- the reaction Ti(CH3)2Cp2* → Ti(CH2)(CH3)Cp2* + H* on Si-terminated C54-TiSi2(111) precovered with 3.9 N(CH3)2 per nm², 1.82 nm² cell: harmonic transition-state theory on rev-vdW-DF2 (remark: this method missed its lab check on clean surfaces' barriers; the barrier may be too high, as the path starts above the reactants' lowest state; the layer rearranges into a higher form than its reference, and a lower one may exist; the search may have missed a lower arrangement of the layer; only an estimate, as no saddle converged; may be too fast, as any rise to the separated fragments isn't counted) log10 of the forward rate coefficient in s⁻¹ at 200 °C -11.0, log10 of the forward rate coefficient in s⁻¹ at 300 °C -7.1, log10 of the forward rate coefficient in s⁻¹ at 400 °C -4.4, log₁₀ of the reaction probability per gas-surface collision at 300 °C, without blocking by the layer -20.1
- reaction Si2H6* → 2 SiH3* on Si-terminated tetragonal WSi2(112) precovered with 4.8 CH3 per nm², surface cell area 1.24 nm²: rev-vdW-DF2 (remark: this method missed its lab check on clean surfaces' barriers; the barrier may be too high, as the path starts above the reactants' lowest state; the layer rearranges into a higher form than its reference, and a lower one may exist) intrinsic activation energy of the surface step, from the adsorbed reactant 1.75 eV, reverse activation barrier from the separately adsorbed products 1.82 eV, apparent activation barrier, referenced to the gas-phase reactant 1.50 eV, change in apparent activation energy relative to the clean surface, both measured from the gas phase 1.34 eV
- substitutional Au on the Ni site in amorphous Ni55W45, average over sites: PBEsol on r2SCAN geometries (remark: not checked against measurements; a learned potential made the glass; only 1 site gave a value; sites were chosen for an easy hop of the host's atom) vacancy binding energy, E_b, with a neighbouring Ni vacancy (positive if attractive) -0.15 eV
- ordered GeSe0.25S0.75 (P-1), Ga replacing Ge (GaGe), ordered compound, not a random alloy, Wyckoff site 2i, 3 × S at d_avg = 2.44 Å: DD-RSH-CAM (remark: a charge may not be stable; this method missed its lab check on levels) zero-phonon line for electron capture in charge state 0 1.00 eV, reorganization energy for electron capture by the q = 0 defect 0.39 eV, ⟨ħω⟩ (e⁻ capture, initial q = 0) 26 meV, Huang–Rhys factor (lower bound) for electron capture in the 0 charge state 14.8, classical barrier height E_b for radiationless electron capture at defect charge 0 0.24 eV, free-to-bound emission peak (radiative electron capture, initial q = 0) 0.61 eV